Computed values

Compound  Space group  Functional  Result
rock-salt RbH  Fm-3m  r2SCAN+rVV10  shear modulus (Hill average) 8.98 GPa; Young's modulus (Hill average) 21.86 GPa; elastic constant C11 30.92 GPa; elastic constant C12 3.92 GPa; elastic constant C44 6.79 GPa
Fe5Hg  Cmmm, #65  MACE-MPA-0 (machine-learned potential)  shear modulus (Hill average) 61.02 GPa; Young's modulus (Hill average) 162.6 GPa; Poisson's ratio (Hill average) 0.332; longitudinal speed of sound in a polycrystal 4.945 km/s; transverse speed of sound in a polycrystal 2.480 km/s; elastic Debye temperature 348.8 K
Cd5SSeTe3  Cm, #8  Stillinger-Weber (force field)  shear modulus (Hill average) 24.59 GPa; Young's modulus (Hill average) 62.96 GPa; Poisson's ratio (Hill average) 0.280; longitudinal speed of sound in a polycrystal 3.754 km/s; transverse speed of sound in a polycrystal 2.075 km/s; elastic Debye temperature 219.8 K
Mn2Pd2Ni3  C2/m, #12  PET-OMat-S (machine-learned potential)  shear modulus (Hill average) 55.71 GPa; Young's modulus (Hill average) 148.1 GPa; Poisson's ratio (Hill average) 0.329; longitudinal speed of sound in a polycrystal 4.902 km/s; transverse speed of sound in a polycrystal 2.476 km/s; elastic Debye temperature 351.3 K
Co3Ni2Cu  C2/m, #12  EAM (force field)  shear modulus (Hill average) 70.20 GPa; Young's modulus (Hill average) 185.0 GPa; Poisson's ratio (Hill average) 0.318; longitudinal speed of sound in a polycrystal 5.447 km/s; transverse speed of sound in a polycrystal 2.815 km/s; elastic Debye temperature 419.6 K
ScHf3C2O2  P3m1, #156  MACE-MPA-0 (machine-learned potential)  shear modulus (Hill average) 65.13 GPa; Young's modulus (Hill average) 174.9 GPa; elastic constant C11 376.9 GPa; elastic constant C12 122.6 GPa; elastic constant C13 79.56 GPa; elastic constant C33 359.5 GPa
Ta3Cu2  I4/mmm, #139  EAM (force field)  shear modulus (Hill average) 42.67 GPa; Young's modulus (Hill average) 115.1 GPa; elastic constant C11 147.0 GPa; elastic constant C12 118.0 GPa; elastic constant C13 110.8 GPa; elastic constant C33 170.4 GPa
Sr2AgBi  Fm-3m, #225  PET-OMAD-S (machine-learned potential)  shear modulus (Hill average) 20.27 GPa; Young's modulus (Hill average) 50.75 GPa; energy relative to the P4/mmm (form 1) structure -104.0 meV/atom; Poisson's ratio (Hill average) 0.252; longitudinal speed of sound in a polycrystal 3.050 km/s; transverse speed of sound in a polycrystal 1.758 km/s